r²SCAN+rVV10//rev-vdW-DF2 run on dissociation of Rh(acac)3* into Rh(acac)2* and acac* on Rh(111) with 7.6 preadsorbed H atoms per nm², 1.57 nm² cell, acac: acetylacetonate (remark: the same calculation in rev-vdW-DF2 missed its lab check on clean surfaces' barriers; the energy of spin polarization is rev-vdW-DF2's; any barrier to entering the layer is left out; no saddle, and the path may rise further; the slab's lower magnetic state isn't used) finished: E_max of the proposed path vs. gas-phase reactant = -1.60 eV
LAK on r²SCAN geometries run on 3C-SiC (F-43m) with Ge on 0.926% of the Si sites (4.5×10²⁰ cm⁻³), periodic array of neutral dopants, at the undoped r2SCAN lattice, no spin-orbit coupling (remark: the same calculation in HSE06 missed its lab check) finished: calculated Eg(doped) − Eg(undoped), taken between host-like band edges = 0.002 eV
transition-state theory on HSE06-D3(BJ)//r²SCAN+rVV10 run on a-SiO2 (4.1 OH/nm²), bis(ethylcyclopentadienyl)ruthenium adsorbed on a full inhibitor layer of 1,3-diisopropylimidazol-2-ylidene (bound by IiPr + H* → C9H17N2*; 0.7 per nm²), 1.45 nm² surface unit cell (remark: not checked against measurements; one patch of a glass that a learned potential made; the slab has a lower form; with estimated vibrations) finished: activation energy of non-dissociative desorption at 250 °C (Arrhenius) = 0.84 eV, log10[k_des,mol (s⁻¹)] at 150 °C = 8.2, log10[k_des,mol (s⁻¹)] at 250 °C = 10.1, log10[k_des,mol (s⁻¹)] at 350 °C = 11.4
LC-ωPBE-D3(BJ)/SMD//B3LYP-D4 run on transformation of CH3C(O)OOH plus Ge(SiH3)3(SiH2OH) into CH3COOH plus Ge(SiH3)3(OSiH2OH) under aqueous conditions, solutes in molecular (undissociated) form, 1 M in pure water, implicit solvation only (remark: checked against only a few measurements) finished: reaction free energy at 25 °C = -428.4 kJ/mol
transition-state theory on rev-vdW-DF2//r²SCAN+rVV10 run on bare Cu(111), RuO4 adsorbed on a full inhibitor layer of diethyl sulfide (bound by Et2S → C4H9S* + ½ H2; 2.7 per nm²), less one molecule per cell,, 1.48 nm² cell, gas at 10 Pa (remark: not checked against measurements; with estimated vibrations) finished: log10 of the equilibrium fractional coverage of the molecular (non-dissociated) precursor state at 250 °C, ignoring its reactions = 0.0
r²SCAN run on monoclinic (P21/c) Hf0.5Zr0.5O2 where La and Al occupy 6.25% and 6.25% of the cation sites and compensating vacancies occupy 3.12% of the O sites, fully relaxed Hf14Zr14La2Al2O62 supercell, one special quasi-random structure finished: average clamped static dielectric constant = 20.9, minimum principal static dielectric constant (clamped, constant strain) = 18.2, intermediate principal value of the clamped static dielectric tensor = 20.4, largest principal static dielectric constant at fixed strain = 24.1
LAK on r²SCAN geometries run on amorphous InGaZnO4, In atom (neighbours O at 2.10, 2.11, 2.14 and 2.14 Å; nearest metal In at 2.93 Å; 1.91 Å from the defect) at an O vacancy (charge +1; the missing O was bonded to 2 In and 1 Zn; nearest metals In at 1.9 Å, In at 1.9 Å, Zn at 2.9 Å, Zn at 3.4 Å and Ga at 3.6 Å) (remark: a learned potential made the glass; this form is never the stable one in HSE06) finished: s-like net spin within the atom's PAW radius = 0.038 electrons, p-electron spin moment of the atom within its PAW sphere = 0.083 electrons, d component of the site-projected spin magnetisation (PAW sphere) = 0.013 electrons
scalar-relativistic r²SCAN run on single gas-phase pair of neutral Mn and Pb atoms, most stable electronic state found finished: highest occupied molecular orbital energy at a separation of 0.8 Å = -4.30 eV, highest occupied molecular orbital energy at a separation of 0.9 Å = -4.01 eV, highest occupied molecular orbital energy at a separation of 1 Å = -4.54 eV, highest occupied molecular orbital energy at a separation of 1.1 Å = -4.70 eV, highest occupied molecular orbital energy at a separation of 1.2 Å = -4.72 eV, highest occupied molecular orbital energy at a separation of 1.3 Å = -4.30 eV
CCSD(T)//ωB97X-D3(BJ) run on the gas-phase dissociation IrO2Cl2 → IrO2Cl + Cl (remark: not checked against measurements; some of this molecule's thresholds have a large triples correction) finished: bond dissociation energy at 0 K = 1.11 eV
PBEsol on r²SCAN geometries run on one excess Bi atom in organosilicate low-k dielectric (SiCOH) with 1/4 of bridges as CH2, q = -1, EF = Eg/2 above the VBM, average of the lowest-energy sites of all cells (remark: not checked against measurements; the glass is a bond-switching model) finished: solution energy referenced to bulk Bi = 3.73 eV, solution energy referenced to the isolated Bi atom = 0.82 eV
RPBE//rev-vdW-DF2 run on reaction Ni(iPr-dad)* → Ni* + iPr-dad* on Ni-terminated δ-Ni2Si(100) (axes b < a < c), iPr-dad: 1,4-diisopropyl-1,4-diazabutadiene (remark: this method puts whole depositions too far uphill) finished: energy change of the surface reaction, each species adsorbed on its own = 0.19 eV
transition-state theory on rev-vdW-DF2//r²SCAN+rVV10 run on amorphous Si3N4 with 4.3×10¹⁴ cm⁻² NH2 and 4.3×10¹⁴ cm⁻² NH, reaction [C5H7O2]* + Hf(NMe2)4 → NMe2* + [C5H7O2]Hf(NMe2)3 (Hf(NMe2)4 = tetrakis(dimethylamido)hafnium) at a full inhibitor layer of acetylacetone (enol) (bound by Hacac + NH2* → C5H7O2* + NH3; 3.4 per nm²), A = 1.16 nm², P = 10 Pa (remark: not checked against measurements; from a constrained structure, not a true saddle; its edge-sharing tetrahedra may be unusually reactive; one patch of a glass that a learned potential made; other bonds change too; the slab has a lower form; with estimated vibrations) finished: Arrhenius activation energy of the surface reaction starting from the adsorbed state at 250 °C = 5.63 eV, log10 k_fwd (k_fwd in s⁻¹, adsorbed reactant) at 250 °C = -41.1, base-10 logarithm of the reactive sticking coefficient, 250 °C = -57.1